Simulation summary

| crystal | symmetry | functional | result |
|---|---|---|---|
| monoclinic ScZrS3 (scandium zirconium sulfide) | #11 | r²SCAN | nearest-neighbour Sc–S distance 2.53 Å; nearest-neighbour Zr–S distance 2.53 Å |
| monoclinic lanthanum aluminate (LaAlO3) | #15 | r²SCAN | electron mass 4° off the ab-plane normal 2.3 m0; effective mass mn* for electrons 4° away from the a axis 5.8 m0; effective mass of electrons along the crystallographic b axis 5.8 m0 |
| orthorhombic intermetallic CeAuZn | #62 | r²SCAN | second-order elastic constant C11 74.7 GPa; second-order elastic constant C12 54.3 GPa; second-order elastic constant C13 55.6 GPa; second-order elastic constant C22 140 GPa; second-order elastic constant C23 72.5 GPa; second-order elastic constant C33 122 GPa |
| trigonal KCaPrCl6 (potassium calcium praseodymium chloride) | #163 | r²SCAN+rVV10 | formation energy -2.63 eV/atom |
| Zr5Zn4Al | P4/mmm | r²SCAN | formation energy -0.33 eV/atom |
| monoclinic Na2MgSn2Se6 (sodium magnesium tin selenide) | #12 | r²SCAN+rVV10 | atomic volume 25.0 Å^3/atom |
| tetragonal intermetallic WNi9In2 | #123 | r²SCAN | plasma frequency 2.19 eV; rms band velocity at the Fermi level 3.21 ×10⁵ m/s; resistivity–mean free path product (ρλ) 35.9 ×10⁻¹⁶ Ω m²; smallest principal plasma frequency 1.57 eV; largest principal plasma frequency 2.45 eV; ρλ product along the best axis 28.9 ×10⁻¹⁶ Ω m² |
| hexagonal La3PdGa3Ge2 (lanthanum palladium gallium germanide) | #189 | r²SCAN | interband imaginary permittivity ε″ at 3 eV 16; interband imaginary permittivity ε″ at 5 eV 7.9 |